Simulation summary

Calculations on a single W adatom on Pb-substituted Mo(110) (Pb in 1/4 of the top layer) with r2SCAN+rVV10 (remark: the added element's arrangement is assumed) yield a distance to the closest Mo atom at the transition state for the easiest surface hop of 2.17 Å, an adatom z coordinate at the saddle point of the easiest hop, with the clean surface's topmost atom at z = 0 of 1.10 Å, a Bader charge at the saddle point of the lowest-barrier hop of 0.02 e and an absolute value of the Hirshfeld-projected spin moment on the adatom, easiest-hop TS of 0.44 μB.

Calculations on a single Mg adatom on bare β-Mo2N(001) with rev-vdW-DF2 yield a nearest Mo neighbor distance at the minimum-energy binding site of 2.91 Å, an adatom height at the lowest-energy site, relative to the outermost atom of the clean surface of 1.70 Å, a Bader charge in the ground-state adsorption site of 0.86 e and an unsigned Hirshfeld spin moment of the adatom in its ground-state adsorption site of 0.00 μB.

With r2SCAN+rVV10, we obtain for one tungsten adatom on a 1×1 commensurate molybdenum overlayer two atomic layers thick on Ta(110) (remark: the added element's arrangement is assumed) a distance to the closest Mo atom at the transition state for the easiest surface hop of 2.34 Å, an adatom z coordinate at the saddle point of the easiest hop, with the clean surface's topmost atom at z = 0 of 1.76 Å, a Bader charge at the saddle point of the lowest-barrier hop of -0.21 e and an absolute value of the Hirshfeld-projected spin moment on the adatom, easiest-hop TS of 0.00 μB.